C15 NbCo2 (Fd-3m), La substituting for Nb, 1 in 8 by hybrid DFT (HSE06) => density of electronic states g(E) within roughly 0.4 eV on either side of the Fermi level 0.782 states/eV per atom
Fe$_{7}$Zr$_{6}$ (R-3m) by PBEsol+SOC => density of electronic states g(E) within roughly 0.4 eV on either side of the Fermi level 1.091 states/eV per atom, highest spin moment of any atom 1.512 Bohr magnetons, largest absolute orbital contribution to an atom's magnetic moment 0.046 Bohr magnetons
BiSc$_{4}$S$_{2}$ (P2$_{1}$/m), As$_\text{Bi}$ defect, substituted fraction x = 1/4 by hybrid DFT (HSE06) => substitution energy -1.17 eV
RuMn$_{4}$Nb$_{5}$ (P4/mmm), (110) surface, 6.5 Å slab by DFT-PBEsol => magnetic moment 0.28 Bohr magnetons per atom
CdRbGeAs$_{2}$ (P-1), (001) surface, 12.2 Å slab by DFT (r2SCAN) => EA 2.86 eV
TaScN$_{2}$ (P6$_{3}$/mmc), (11-20) surface, 4.6 Å slab by DFT (r2SCAN) => density of electronic states g(E) within roughly 0.2 eV on either side of the Fermi level 0.421 states/eV per atom
Ga$_{2}$In$_{2}$S$_{3}$Te$_{3}$, P$_\text{S}$ defect (site 1 of 3) in a sheet, substituted fraction x = 1/6 by vdW-DF2 => vacuum work function 5.64 eV
ZnRb$_{2}$AsH (P2$_{1}$/m), (100) surface, 13.4 Å slab by HSE12s => EA 0.86 eV
W$_{7}$FeB$_{4}$ (Amm2), distant pair by DFT (r2SCAN) => shortest Fe–Fe distance 4.693 Å
Zr$_{2}$HfN (Immm) by DFT-PBEsol => shear sound speed (polycrystalline) 2.482 km/s, Debye characteristic temperature from elastic data 318.7 K
HfTiSe3Te (Pm), neutral Hf vacancy, 24-atom cell by r²SCAN+D3(BJ) (remark: doubtful: the cell, or its vacuum, may be too small for this result) => average nearest-neighbor outward relaxation at the defect site -0.002 Å, largest atomic shift in the host crystal 0.536 Å
AlInSe$_{2}$ (C2/c) by hybrid DFT (HSE06) => calculated bandgap 0.96 eV
VScSb, thin (001)-oriented layer, thickness t ≈ 13 Å (ordered-cell indices), Y substitution at the outermost Sc sites by DFT-PBEsol => magnetic moment 0.05 Bohr magnetons per atom
SnNb$_{2}$Hf (P2$_{1}$/m), (100) surface, 12.7 Å slab by MACE-MPA-0 (machine-learned potential) => surface energy 1.83 J/m²
GaPd$_{14}$Cr (P4/mmm), Cr$_\text{Pd}$ (q = 0) defect (site 2 of 5), calculated in a cell of 32 atoms by DFT (r2SCAN) => density of electronic states g(E) within roughly 0.4 eV on either side of the Fermi level 1.137 states/eV per atom, spin polarization ratio near the Fermi energy 25.26 %, highest spin moment of any atom 3.494 Bohr magnetons
Sb$_{2}$Se$_{2}$Te (R3m), Bi$_\text{Sb}$ defect (next to 6 Se), substituted fraction x = 1/14 by rVV10 => substitution energy -0.34 eV
SrSO$_{2}$ (Aea2) by DFT (r2SCAN) (remark: doubtful: the cell and its end members may not have kept one structure) => SrS$_{3}$–SrO$_{3}$ mixing energy (Aea2 endmembers as reference) -620.8 meV per atom
Zn$_{4}$AgAu$_{2}$ (R-3m), (10-11) surface, 7.4 Å slab by DFT-PBEsol => surface energy 1.11 J/m²
ZnLiNaO$_{2}$ (P3m1), K$_\text{Na}$ defect, substituted fraction x = 1/9 by hybrid DFT (HSE06) => calculated largest gap near E$_{F}$ 3.408 eV, calculated occupied-unoccupied gap 3.408 eV
Pt$_{2}$S$_{3}$Te (Pm) by rev-vdW-DF2 => calculated bandgap 0.00 eV
LiRbSe (P4/nmm), (100) surface, 16.0 Å slab by DFT (LDA) => valence band maximum below the vacuum level 4.18 eV
Sr2Rh3Pt (R-3m), neutral Rh vacancy, 24-atom cell by hybrid DFT (HSE06) => density of electronic states g(E) within roughly 0.4 eV on either side of the Fermi level 0.470 states/eV per atom
Ni$_{6}$Pt$_{5}$PdFe$_{2}$Mn$_{2}$ (Fmm2) by DFT-PBEsol => E$_{form}$ -0.19 eV/atom
Ni3Sn (P63/mmc) by r²SCAN-L => density of electronic states g(E) within roughly 0.4 eV on either side of the Fermi level 0.835 states/eV per atom